r2SCAN+rVV10 gives monoclinic dicesium dimolybdate (space group P21/c, No. 14) a net magnetic moment of 0.00 μB/atom.

DFT-r2SCAN predicts that rhombohedral lanthanum zinc iodide La2Zn2I (space group R-3m, No. 166) has a net magnetic moment of 0.00 μB/atom.

DFT-r2SCAN predicts that orthorhombic intermetallic La10Dy2Al3Sn (space group Pmm2, No. 25) (remark: 4f moments left out) has a net magnetic moment of 0.00 μB/atom.

r2SCAN+rVV10 gives rhombohedral sodium bismuth telluride NaBiTe2 (space group R-3m, No. 166) a net magnetic moment of 0.00 μB/atom.

r2SCAN+rVV10 predicts that CuGeI2 (space group P-3m1) has a net magnetic moment of 0.00 μB/atom.

DFT-r2SCAN predicts that V6ReGa (space group Pm-3) has a net magnetic moment of 0.00 μB/atom.

DFT-r2SCAN gives tetragonal ScCoBN (space group P4/nmm, No. 129) (remark: the magnetic order is undecided) a net magnetic moment of 0.02 μB/atom.

r2SCAN+rVV10 gives Mg4Te3S (space group Pmm2) a net magnetic moment of 0.00 μB/atom.

r2SCAN+rVV10 gives PbBiTe (space group P-3m1) a net magnetic moment of 0.00 μB/atom.

DFT-r2SCAN gives Nb2CN (space group Pmmn) a net magnetic moment of 0.00 μB/atom.

vdW-DF-cx gives trigonal Ge2As2Te2Se3 (space group P-3m1, No. 164) a net magnetic moment of 0.00 μB/atom.

r2SCAN+rVV10 predicts that orthorhombic lithium gold iodide Li2AuI3 (space group C222, No. 21) has a net magnetic moment of 0.00 μB/atom.

DFT-r2SCAN gives orthorhombic La2SiO4Te (space group Pbcm, No. 57) a net magnetic moment of 0.00 μB/atom.

DFT-PBE predicts that tetragonal zirconium tantalum carbide ZrTa3C4 (space group P4/mmm, No. 123) has a net magnetic moment of 0.00 μB/atom.

DFT-r2SCAN predicts that rhombohedral trilithium hexafluorogallate (space group R3, No. 146) has a net magnetic moment of 0.00 μB/atom.

r2SCAN+rVV10 predicts that rhombohedral titanium molybdenum germanide Ti3Mo3Ge2 (space group R32, No. 155) has a net magnetic moment of 0.12 μB/atom.

r2SCAN+rVV10 gives rhombohedral Sb2SiS3F4 (space group R3, No. 146) a net magnetic moment of 0.00 μB/atom.

r2SCAN+D4 predicts that monoclinic AlICl6 (space group P21, No. 4) has a net magnetic moment of 0.00 μB/atom.

DFT-PBEsol gives monoclinic sodium aluminum tetrafluoride (space group C2, No. 5) a net magnetic moment of 0.00 μB/atom.

r2SCAN+U+rVV10 gives trigonal cadmium manganese bromide CdMn2Br6 (space group P-31m, No. 162) a net magnetic moment of 0.00 μB/atom.

DFT-r2SCAN predicts that triclinic KSb3O4I2 (space group P1, No. 1) has a net magnetic moment of 0.00 μB/atom.

DFT-r2SCAN predicts that Nb5W (space group P2/m) has a net magnetic moment of 0.00 μB/atom.

DFT-PBEsol gives tetragonal lithium ruthenium copper silicide Li3Ru2CuSi2 (space group P-4m2, No. 115) a net magnetic moment of 0.00 μB/atom.

DFT-PBE predicts that rhombohedral cesium dichloroiodate (space group R-3m, No. 166) has a net magnetic moment of 0.00 μB/atom.